Simulation summary

We ran rev-vdW-DF2 on MoO(OH)Br2/MoSi2(10-11) (hexagonal phase, Si termination) and found that its smallest bond length between Mo of the adsorbate and Si of the surface is 2.44 Å, its d_min(Mo_ads-Mo_surf) is 2.95 Å, its smallest bond length between Br of the adsorbate and Si of the surface is 2.87 Å, its smallest bond length between O of the adsorbate and Si of the surface is 1.74 Å, its smallest bond length between O of the adsorbate and Mo of the surface is 2.18 Å and its r_max(Mo–Br), adsorbate-internal bonds is 2.56 Å.
We ran rev-vdW-DF2 on Mo((CH3)3CN)2(CH3NCH2)(N(CH3)2) adsorbed on Si-terminated Mo5Si3(110) and found that its smallest bond length between Mo of the adsorbate and Si of the surface is 2.49 Å, its d_min(Mo_ads-Mo_surf) is 3.19 Å, its smallest bond length between C of the adsorbate and Mo of the surface is 2.23 Å, its smallest bond length between N of the adsorbate and Mo of the surface is 2.14 Å, its smallest bond length between N of the adsorbate and Si of the surface is 1.92 Å and its smallest bond length between H of the adsorbate and Mo of the surface is 2.02 Å.
We ran rev-vdW-DF2 on MoO2 adsorbed on Mo(110) precovered with 16.9 Si per nm² (1.12 nm² cell) and found that its smallest bond length between Mo of the adsorbate and Si of the surface is 2.50 Å, its smallest bond length between O of the adsorbate and Si of the surface is 1.63 Å and its r_max(Mo–O), adsorbate-internal bonds is 2.04 Å.
We ran rev-vdW-DF2 on MoBr3 adspecies on the Si termination of Mo3Si(110) and found that its smallest bond length between Mo of the adsorbate and Si of the surface is 2.43 Å, its d_min(Mo_ads-Mo_surf) is 2.64 Å, its smallest bond length between Br of the adsorbate and Mo of the surface is 2.72 Å, its smallest bond length between Br of the adsorbate and Si of the surface is 2.65 Å and its r_max(Mo–Br), adsorbate-internal bonds is 2.82 Å.
We ran r2SCAN+rVV10 on MoCl5 adsorbed on the clean NiSi(010) surface, indexed in the Pnma setting with b shortest (molecularly adsorbed at 0.89 per nm²) (remark: partly dissociated, with a bond stretched by over 18%; the thin slab distorts; the surface is metastable, as it has a lower form; at best metastable, as a reacted form is lower in r2SCAN+rVV10) and found that its shortest Mo_ads–Si_surf bond distance is 2.54 Å, its shortest Cl_ads–Ni_surf bond distance is 2.25 Å, its shortest Cl_ads–Si_surf bond distance is 2.21 Å and its largest-magnitude change in Mo-Cl bond length on adsorption (signed) is 0.429 Å.
We ran r2SCAN+rVV10 on MoF6 adsorbed on bare C54-TiSi2(001) (coverage 0.64 per nm², intact) (remark: partly dissociated, with a bond stretched by over 18%; the thin slab distorts; the surface is metastable, as it has a lower form; at best metastable, as a reacted form is lower in r2SCAN+rVV10; a bond of the surface opens) and found that its shortest Mo_ads–Si_surf bond distance is 2.48 Å, its shortest F_ads–Ti_surf bond distance is 1.93 Å, its shortest F_ads–Si_surf bond distance is 1.72 Å and its largest-magnitude change in Mo-F bond length on adsorption (signed) is 0.425 Å.